Relaxed structures from a DFT study of the gas-phase ligand exchange Rh(EtCp)(cod) + AlH3 → RhH(cod) + AlH2(EtCp); cod: 1,5-cyclooctadiene

They can include metastable forms and fragments. Learned potentials proposed many of the starting structures.

The products' complex (1 Al, 15 C, 24 H and 1 Rh atoms, singlet), relaxed in ωB97X-D3(BJ):
41
pbc="F F F"
Rh -1.057 0.138 0.093
C 1.931 -2.811 0.692
H 2.342 -3.353 -0.175
H 2.27 -3.334 1.6
H 0.832 -2.887 0.651
C 2.382 -1.352 0.687
H 2.092 -0.878 -0.265
H 3.485 -1.311 0.719
C 1.839 -0.521 1.823
C 1.895 0.878 1.918
H 2.301 1.542 1.152
C 1.268 1.291 3.116
H 1.121 2.323 3.441
C 0.813 0.151 3.802
H 0.382 0.114 4.803
C 1.152 -1.008 2.985
H 1.129 -2.044 3.332
C -1.668 1.949 -0.984
H -2.238 2.52 -0.244
C -0.287 1.935 -0.845
H 0.142 2.508 -0.016
C 0.71 1.493 -1.893
H 1.66 1.296 -1.372
H 0.913 2.319 -2.6
C 0.287 0.226 -2.661
H 1.189 -0.263 -3.06
H -0.323 0.486 -3.537
C -0.463 -0.77 -1.79
H 0.101 -1.662 -1.498
C -1.848 -0.835 -1.662
H -2.274 -1.78 -1.308
C -2.846 0.11 -2.295
H -3.792 0.002 -1.742
H -3.06 -0.203 -3.334
C -2.412 1.586 -2.259
H -1.791 1.832 -3.133
H -3.307 2.222 -2.34
Al -0.795 -0.501 2.428
H -1.052 -1.353 0.83
H -1.934 -1.052 3.392
H -1.087 0.994 1.547

The reactants' complex (1 Al, 15 C, 24 H and 1 Rh atoms, singlet), relaxed in ωB97X-D3(BJ):
41
pbc="F F F"
Rh 0.002 0.322 0.493
C 2.022 -3.281 0.376
H 1.984 -4.324 0.025
H 2.129 -2.631 -0.506
H 2.932 -3.165 0.985
C 0.771 -2.937 1.183
H 0.72 -3.592 2.07
H -0.136 -3.157 0.597
C 0.719 -1.511 1.667
C 1.769 -0.531 1.557
H 2.742 -0.68 1.093
C 1.365 0.656 2.24
H 1.973 1.537 2.427
C 0.02 0.451 2.671
H -0.59 1.175 3.212
C -0.358 -0.9 2.355
H -1.315 -1.37 2.586
C -2.03 0.852 0.204
H -2.505 0.76 1.186
C -1.235 1.998 -0.013
H -1.162 2.73 0.798
C -0.993 2.55 -1.405
H -0.282 3.384 -1.325
H -1.934 2.983 -1.793
C -0.427 1.498 -2.372
H 0.274 1.986 -3.062
H -1.224 1.059 -2.993
C 0.311 0.367 -1.656
H 1.372 0.266 -1.906
C -0.35 -0.812 -1.248
H 0.267 -1.713 -1.189
C -1.834 -1.091 -1.399
H -2.063 -1.979 -0.787
H -2.068 -1.369 -2.444
C -2.704 0.08 -0.923
H -2.93 0.766 -1.753
H -3.677 -0.299 -0.574
Al 1.895 2.268 -0.054
H 3.275 1.546 0.336
H 1.387 3.429 0.936
H 1.886 2.679 -1.597

An intermediate (1 Al, 15 C, 24 H and 1 Rh atoms, singlet), relaxed in ωB97X-D3(BJ):
41
pbc="F F F"
Rh -0.246 -0.017 -0.049
C 2.017 1.263 2.287
H 2.803 1.946 2.646
H 2.016 1.29 1.183
H 1.041 1.646 2.623
C 2.239 -0.168 2.793
H 2.237 -0.175 3.895
H 3.24 -0.513 2.481
C 1.201 -1.138 2.294
C 0.174 -1.722 3.021
H -0.03 -1.553 4.08
C -0.645 -2.511 2.138
H -1.354 -3.288 2.44
C -0.055 -2.424 0.832
H -0.351 -3.028 -0.026
C 1.081 -1.572 0.921
H 1.896 -1.542 0.194
C -1.802 0.95 -1.13
H -2.729 0.837 -0.558
C -0.878 1.898 -0.65
H -1.167 2.453 0.25
C 0.206 2.57 -1.466
H 0.93 3.003 -0.758
H -0.212 3.421 -2.036
C 0.943 1.602 -2.406
H 1.944 2.002 -2.627
H 0.429 1.53 -3.376
C 1.093 0.214 -1.807
H 2.088 -0.031 -1.421
C 0.223 -0.839 -2.028
H 0.599 -1.847 -1.824
C -1.061 -0.791 -2.827
H -1.658 -1.668 -2.533
H -0.84 -0.908 -3.904
C -1.892 0.477 -2.574
H -1.59 1.289 -3.252
H -2.945 0.263 -2.812
Al -2.07 -1.076 1.491
H -3.04 -1.683 0.372
H -1.039 0.329 1.338
H -2.798 -0.488 2.786
